{"formula": "dissociation of adsorbed Al(N(CH3)2)Cl into adsorbed Al(N(CH3)2) and adsorbed Cl on the Al-terminated NiAl(100) surface", "xc": "harmonic transition-state theory on optB88-vdW//rev-vdW-DF2", "remark": "the same calculation in rev-vdW-DF2 missed its lab check on barriers", "log10 of the forward rate constant in s⁻¹ (200 °C)": 6.7, "log10 of the forward rate constant in s⁻¹ (300 °C)": 7.6, "log10 of the forward rate constant in s⁻¹ (400 °C)": 8.3, "log10 of the backward rate constant in s⁻¹ (300 °C, per site at unit coverages)": 7.9}
{"formula": "reaction CH3CH* → CH3* + CH* on Al-terminated D0₂₃-ZrAl3(110)", "xc": "harmonic transition-state theory on optB88-vdW//rev-vdW-DF2", "remark": "the same calculation in rev-vdW-DF2 missed its lab check on barriers", "log10 of the forward rate constant in s⁻¹ (200 °C)": -5.5, "log10 of the forward rate constant in s⁻¹ (300 °C)": -2.3, "log10 of the forward rate constant in s⁻¹ (400 °C)": 0.1, "log10 of the backward rate constant in s⁻¹ (300 °C, per site at unit coverages)": -2.8}
{"formula": "reaction Ru(chd)(CO)* → Ru(chd)* + CO* on Ru(10-11)", "case": "chd: 1,3-cyclohexadiene", "xc": "harmonic transition-state theory on optB88-vdW//rev-vdW-DF2", "remark": "the same calculation in rev-vdW-DF2 missed its lab check on barriers; an adsorbate's ring lies on the surface, and has nearly left its metal; the barrier may be far too high, as the path may not begin at the reactant's lowest pose", "log10 of the forward rate constant in s⁻¹ (200 °C)": 8.0, "log10 of the forward rate constant in s⁻¹ (300 °C)": 9.0, "log10 of the forward rate constant in s⁻¹ (400 °C)": 9.6, "log10 of the backward rate constant in s⁻¹ (300 °C, per site at unit coverages)": 9.0}
{"formula": "HfSi(210) surface reaction CH3CH2C* → CH3CHC* + H* (Si-terminated slab, cell edges b < c < a)", "xc": "harmonic transition-state theory on rev-vdW-DF2", "remark": "this method missed its lab check on barriers", "log10 of the forward rate constant in s⁻¹ (200 °C)": 8.4, "log10 of the forward rate constant in s⁻¹ (300 °C)": 9.2, "log10 of the forward rate constant in s⁻¹ (400 °C)": 9.7, "log10 of the backward rate constant in s⁻¹ (300 °C, per site at unit coverages)": 9.3}
{"formula": "the reaction Al(dmap)I* → AlI* + dmap* on Al-terminated Ni2Al3(10-11)", "case": "dmap: 1-dimethylamino-2-propoxide", "xc": "harmonic transition-state theory on RPBE//rev-vdW-DF2", "remark": "DFT didn't follow the whole path", "log10 of the forward rate constant in s⁻¹ (200 °C)": 5.5, "log10 of the forward rate constant in s⁻¹ (300 °C)": 6.8, "log10 of the forward rate constant in s⁻¹ (400 °C)": 7.8, "log10 of the backward rate constant in s⁻¹ (300 °C, per site at unit coverages)": 4.8}
{"formula": "reaction Mo(CO)* → Mo* + CO* on Mo/Si-terminated tetragonal MoSi2(110)", "xc": "harmonic transition-state theory on optB88-vdW//rev-vdW-DF2", "remark": "the same calculation in rev-vdW-DF2 missed its lab check on barriers", "log10 of the forward rate constant in s⁻¹ (200 °C)": 11.9, "log10 of the forward rate constant in s⁻¹ (300 °C)": 12.0, "log10 of the forward rate constant in s⁻¹ (400 °C)": 12.1, "log10 of the backward rate constant in s⁻¹ (300 °C, per site at unit coverages)": 11.1}
{"formula": "formation of cyclo[CCH2CHCHCCHCHCH]* and H* from cyclo[CCH2CHCHCCH2CHCH]* on the Rh(100) facet", "xc": "harmonic transition-state theory on r2SCAN+rVV10//rev-vdW-DF2", "remark": "the same calculation in rev-vdW-DF2 missed its lab check on barriers", "log10 of the forward rate constant in s⁻¹ (200 °C)": 8.9, "log10 of the forward rate constant in s⁻¹ (300 °C)": 9.6, "log10 of the forward rate constant in s⁻¹ (400 °C)": 10.1, "log10 of the backward rate constant in s⁻¹ (300 °C, per site at unit coverages)": 6.6}
{"formula": "NH3(ads) → NH2(ads) + H(ads) on Ir(111) at a Cl precoverage of 7.8 nm⁻²", "case": "slab cell with a surface area of 1.03 nm²", "xc": "harmonic transition-state theory on RPBE//rev-vdW-DF2", "remark": "the layer rearranges into a higher form than its reference, and a lower one may exist; the search may have missed a lower arrangement of the layer", "log10 of the forward rate constant in s⁻¹ (200 °C)": -7.1, "log10 of the forward rate constant in s⁻¹ (300 °C)": -3.5, "log10 of the forward rate constant in s⁻¹ (400 °C)": -0.9, "log10 of the backward rate constant in s⁻¹ (300 °C, per site at unit coverages)": 9.6, "log10 of the reaction probability per collision from the gas (300 °C, if the layer doesn't block it)": -13.7}
{"formula": "surface reaction SiH2CH3_ads → SiHCH3_ads + H_ads on NiSi(010) terminated by both Ni and Si atoms (axis convention b < a < c)", "xc": "harmonic transition-state theory on RPBE//rev-vdW-DF2", "remark": "a bond is so stretched that an adsorbate may be little more than its pieces; the path may not begin at the reactant's pose; no saddle, as the path falls straight to the products", "log10 of the forward rate constant in s⁻¹ (200 °C)": 12.3, "log10 of the forward rate constant in s⁻¹ (300 °C)": 12.4, "log10 of the forward rate constant in s⁻¹ (400 °C)": 12.5}
{"formula": "the reaction CH3CH2CCHCCHCH* → CH3CHCCHCCHCH* + H* on Co/Si-terminated CoSi2(110)", "xc": "harmonic transition-state theory on r2SCAN+rVV10//rev-vdW-DF2", "remark": "the same calculation in rev-vdW-DF2 missed its lab check on barriers", "log10 of the forward rate constant in s⁻¹ (200 °C)": 9.4, "log10 of the forward rate constant in s⁻¹ (300 °C)": 10.0, "log10 of the forward rate constant in s⁻¹ (400 °C)": 10.4, "log10 of the backward rate constant in s⁻¹ (300 °C, per site at unit coverages)": 9.2}
{"formula": "elementary step *WO2Cl2 + *AlH2 → *AlH2Cl + *WO2Cl on the W(110) surface", "xc": "harmonic transition-state theory on r2SCAN+rVV10//rev-vdW-DF2", "remark": "the same calculation in rev-vdW-DF2 missed its lab check on barriers; a pose with a barely broken bond is lower; an earlier saddle may be higher", "log10 of the forward rate constant in s⁻¹ (200 °C, per site at unit coverages)": 10.3, "log10 of the forward rate constant in s⁻¹ (300 °C, per site at unit coverages)": 10.6, "log10 of the forward rate constant in s⁻¹ (400 °C, per site at unit coverages)": 10.8}
{"formula": "the reaction Mo((CH3)3CN)2Cl2* → Mo(CH3C(CH2)(CH3)N)((CH3)3CN)Cl2* + H* on Mo(110) precovered with 9.1 NH per nm²", "case": "1.75 nm² cell", "xc": "harmonic transition-state theory on RPBE//rev-vdW-DF2", "remark": "the layer rearranges into a higher form than its reference, and a lower one may exist; the layer has a lower arrangement that the search missed; may be too fast, as any rise to the separated fragments isn't counted; the reactant is unbound in this method, so this means little", "log10 of the forward rate constant in s⁻¹ (200 °C)": 0.8, "log10 of the forward rate constant in s⁻¹ (300 °C)": 2.9, "log10 of the forward rate constant in s⁻¹ (400 °C)": 4.4}
{"formula": "the reaction Cu(vtms)* → Cu* + vtms* on Al/Cu-terminated η2-CuAl(001) (axes b < c < a)", "case": "vtms: vinyltrimethylsilane, SiC5H12", "xc": "harmonic transition-state theory on optB88-vdW//rev-vdW-DF2", "remark": "the same calculation in rev-vdW-DF2 missed its lab check on barriers; DFT didn't follow the whole path", "log10 of the forward rate constant in s⁻¹ (200 °C)": 8.5, "log10 of the forward rate constant in s⁻¹ (300 °C)": 9.1, "log10 of the forward rate constant in s⁻¹ (400 °C)": 9.6, "log10 of the backward rate constant in s⁻¹ (300 °C, per site at unit coverages)": 6.9}
{"formula": "reaction Hf(CpH)(NH2)Cl* → Hf(NH2)Cl* + CpH* on Hf/N-terminated HfN(100)", "xc": "harmonic transition-state theory on optB88-vdW//rev-vdW-DF2", "remark": "the same calculation in rev-vdW-DF2 missed its lab check on barriers; the barrier may be too low, as DFT didn't follow the whole path", "log10 of the forward rate constant in s⁻¹ (200 °C)": -2.2, "log10 of the forward rate constant in s⁻¹ (300 °C)": 0.6, "log10 of the forward rate constant in s⁻¹ (400 °C)": 2.6, "log10 of the backward rate constant in s⁻¹ (300 °C, per site at unit coverages)": 3.6}
{"formula": "reaction Al(CH3CH(CH2)CH3)3* → Al(CH3CH(CH2)CH3)2* + CH3CH(CH2)CH3* on Al/Cu-terminated θ-CuAl2(101)", "xc": "harmonic transition-state theory on r2SCAN+rVV10//rev-vdW-DF2", "remark": "the same calculation in rev-vdW-DF2 missed its lab check on barriers", "log10 of the forward rate constant in s⁻¹ (200 °C)": 11.9, "log10 of the forward rate constant in s⁻¹ (300 °C)": 11.9, "log10 of the forward rate constant in s⁻¹ (400 °C)": 11.9, "log10 of the backward rate constant in s⁻¹ (300 °C, per site at unit coverages)": 4.4, "log10 of the reaction probability per collision from the gas (300 °C)": 0.0}
{"formula": "the reaction Ta((CH3)3CN)(HN(CH3)2)(N(CH3)2)(NH)* → Ta((CH3)3CN)(N(CH3)2)(NH)* + HN(CH3)2* on N-terminated ε-TaN(10-11)", "xc": "harmonic transition-state theory on RPBE//rev-vdW-DF2", "remark": "only an estimate, as no saddle converged", "log10 of the forward rate constant in s⁻¹ (200 °C)": 9.4, "log10 of the forward rate constant in s⁻¹ (300 °C)": 10.2, "log10 of the forward rate constant in s⁻¹ (400 °C)": 10.8, "log10 of the backward rate constant in s⁻¹ (300 °C, per site at unit coverages)": -3.8}